DFT-r2SCAN predicts that Rb₄CdV₅O₁₅Cl (#75) has an average QTAIM charge of Rb of 0.89 e, an average QTAIM charge of Cd of 1.39 e, an average QTAIM charge of V of 2.26 e, an average QTAIM charge of O of -1.04 e and an average QTAIM charge of Cl of -0.73 e.
DFT-r2SCAN gives CaNi2P4 (Fddd) a bare plasma frequency ωpl of 3.01 eV, an rms electron group velocity at EF of 4.09 ×10⁵ m/s, a λ × ρ0 of 23.2 ×10⁻¹⁶ Ω m², a smallest principal plasma frequency of 2.50 eV, a maximum plasma frequency of 3.47 eV and a figure of merit ρλ along the optimal transport axis of 16.8 ×10⁻¹⁶ Ω m².
r²SCAN+rVV10 predicts that PtGeO₄ (#12) has a distance between the nearest germanium and oxygen atoms of 1.90 angstrom and a distance between the nearest platinum and oxygen atoms of 2.01 angstrom.
DFT-HSE06 predicts that K₂Ge₂Se₅ (#11) has a computed minimum direct energy gap of 2.94 eV and a computed fundamental gap including spin–orbit effects of 2.90 eV.
DFT-HSE06 predicts that LiHf₂VF₁₁ (#12) has a computed band-gap energy of 3.87 eV.
DFT-r2SCAN gives La₂Rh₄Ge₃P (#115) a reflectivity at 450 nm of 47 %, a reflectivity at 550 nm of 43 %, a reflectivity at 633 nm of 44 % and a reflectivity at 650 nm of 47 %.
DFT-r2SCAN gives WNiB₂ (#62) an ε″ (interband, 0.5 eV) of 69, an ε″ (interband, 0.75 eV) of 45, an ε″ (interband, 1 eV) of 34, an ε″ (interband, 1.25 eV) of 32, an ε″ (interband, 1.5 eV) of 32 and an ε″ (interband, 2 eV) of 21.
DFT-r2SCAN gives Ba4Zr3O10 (I4/mmm) a 11 component of the elastic stiffness tensor in Voigt notation of 276 GPa, a 12 component of the elastic stiffness tensor in Voigt notation of 72.0 GPa, a 13 component of the elastic stiffness tensor in Voigt notation of 76.0 GPa, a 33 component of the elastic stiffness tensor in Voigt notation of 244 GPa, a 44 component of the elastic stiffness tensor in Voigt notation of 61.6 GPa and a 66 component of the elastic stiffness tensor in Voigt notation of 78.8 GPa.
DFT-r2SCAN gives Sc₈C₂O (#12) a mean Bader basin volume V_Bader of Sc of 17.5 Å³, a mean Bader basin volume V_Bader of C of 19.3 Å³ and a mean Bader basin volume V_Bader of O of 14.1 Å³.
r²SCAN+U predicts that Np2ClF6 (Immm) has a number of 6d electrons per neptunium atom in filled states of 1.1, an occupied Np 6d band centre relative to EF of -5.83 eV, a number of 5f electrons per neptunium atom in filled states of 3.8, an occupied Np 5f band centre relative to EF of -1.25 eV, a number of 3p electrons per chlorine atom in filled states of 5.3 and an occupied Cl 3p band centre relative to EF of -2.73 eV.
DFT-HSE06 predicts that Fr₂USe₄ (#139) has a computed minimum direct energy gap of 0.93 eV, a computed fundamental gap including spin–orbit effects of 0.48 eV and a computed lowest direct bandgap including spin-orbit interaction of 0.48 eV.
DFT-r2SCAN predicts that Li₂NpGeSe₄ (#10) has an average volume per atom of 22.8 Å³/atom.
DFT-r2SCAN predicts that HfCu4Zn5 (P4/mmm) has an unscreened free-electron (Drude) plasma energy of 6.97 eV, a lowest principal unscreened plasma frequency of 6.19 eV, a lowest bulk plasmon energy of 14.06 eV, a plasmonic figure of merit −ε′/ε″ at 633 nm of 2.2, a solar absorptance αs (opaque) of 25 % and a visible light transmission (VLT) through a 10 nm film of 48 %.
DFT-r2SCAN gives YMnZn₁₁ (#12) an average volume per atom of 15.2 Å³/atom.
r²SCAN+U+rVV10 gives GaVI₄ (#10) an absolute value of eQV_zz/h at the vanadium nucleus of 0.542 MHz and a highest V NQR frequency of 0.115 MHz.
r²SCAN+rVV10 predicts that C13H9BrF5N (Pc) has an average volume per atom of 11.3 Å³/atom.
r²SCAN+rVV10 gives Rb₂Hg₃Br₈ (#12) an average QTAIM charge of Rb of 0.86 e, an average QTAIM charge of Hg of 0.72 e and an average QTAIM charge of Br of -0.48 e.
DFT-r2SCAN gives BaSn(AsO4)2 (C2/m) an incompressibility of 58 GPa.
DFT-r2SCAN predicts that Ga(SO₄)F (#2) has a 11 component of the elastic stiffness tensor in Voigt notation of 154 GPa, a 12 component of the elastic stiffness tensor in Voigt notation of 27.0 GPa, a 13 component of the elastic stiffness tensor in Voigt notation of 48.7 GPa, a 22 component of the elastic stiffness tensor in Voigt notation of 128 GPa, a 23 component of the elastic stiffness tensor in Voigt notation of 36.0 GPa and a 33 component of the elastic stiffness tensor in Voigt notation of 163 GPa.
DFT-r2SCAN gives HfTe3O8 (Ia-3) a number of 2p electrons per oxygen atom in filled states of 5.0 and an occupied O 2p band centre relative to the VBM of -2.32 eV.
r²SCAN+rVV10 shifted to the HSE06 gap gives KNa₂PrCl₆ (#146) a static refractive index n(0) of 1.64, an optical permittivity ε_opt of 2.67, an optical constant n at 589 nm of 1.66, a double refraction at long wavelengths of 0.007, a Δn at 589 nm of 0.008 and a reciprocal dispersive power of 42.
DFT-r2SCAN gives CuInGa (P4/nmm) an average volume per atom of 18.4 Å³/atom.
r²SCAN+rVV10 predicts that C₁₁H₁₂N₂O₉ (#2) has an energy above the ground-state hull of 414 meV/atom, a cohesive energy Ec of 4.72 eV atom⁻¹ and a ρ of 1.74 g/cm³.
DFT-r2SCAN gives PdPt4Au (P4/mmm) an EFG tensor eigenvalue Vzz for Pd of 3.38 ×10²¹ V/m², a palladium electric field gradient (EFG) asymmetry parameter of 0.00, an absolute value of eQV_zz/h at the palladium nucleus of 53.9 MHz and a highest Pd NQR frequency of 16.2 MHz.
DFT-HSE06 predicts that RbPt₂Te₃ (#166) has a computed minimum direct energy gap of 0.99 eV, a computed fundamental gap including spin–orbit effects of 0.81 eV and a computed lowest direct bandgap including spin-orbit interaction of 0.81 eV.
r²SCAN+rVV10 gives K₃NpV₂Se₆ (#12) a Fermi-level DOS including spin-orbit effects of 0.60 per eV per atom.
r²SCAN+rVV10 predicts that Sr₂InBi₅ (#139) has a mean Bader basin volume V_Bader of Sr of 19.7 Å³, a mean Bader basin volume V_Bader of In of 29.9 Å³ and a mean Bader basin volume V_Bader of Bi of 35.9 Å³.
r²SCAN + spin-orbit coupling gives CsNpO4 (P4/mmm) a valence-band spin splitting Δv of 0.00 meV, a coefficient α of the SOC-induced valence-band spin splitting of 0.00 eV Å, a magnitude of the conduction-band spin splitting of 0.00 meV and a spin-splitting strength α in the conduction band of 0.00 eV Å.
DFT-r2SCAN predicts that Ca₂MgAg₄Al₃ (#115) has a Re(ε) at 633 nm of -16 and an imaginary part of the dielectric constant at a wavelength of 633 nm of 10.
DFT-r2SCAN predicts that Ni₅Zn₂Al (#139) has an EFG tensor eigenvalue Vzz for Zn of -1.06 ×10²¹ V/m², a zinc electric field gradient (EFG) asymmetry parameter of 0.00, an absolute value of eQV_zz/h at the zinc nucleus of 3.13 MHz, a highest Zn NQR frequency of 0.940 MHz, an EFG tensor eigenvalue Vzz for Al of -0.09 ×10²¹ V/m² and an aluminum electric field gradient (EFG) asymmetry parameter of 0.00.
DFT-r2SCAN predicts that YCuZn3 (Cmcm) has a number of 4d electrons per yttrium atom in filled states of 2.5, an occupied Y 4d band centre relative to EF of -2.09 eV, a number of 3d electrons per copper atom in filled states of 9.8, an occupied Cu 3d band centre relative to EF of -3.26 eV, a number of 3d electrons per zinc atom in filled states of 10 and an occupied Zn 3d band centre relative to EF of -7.44 eV.
DFT-r2SCAN predicts that SrPdSn₂ (#63) has a 11 component of the elastic stiffness tensor in Voigt notation of 110 GPa, a 12 component of the elastic stiffness tensor in Voigt notation of 38.1 GPa, a 13 component of the elastic stiffness tensor in Voigt notation of 62.6 GPa, a 22 component of the elastic stiffness tensor in Voigt notation of 64.0 GPa, a 23 component of the elastic stiffness tensor in Voigt notation of 29.1 GPa and a 33 component of the elastic stiffness tensor in Voigt notation of 91.8 GPa.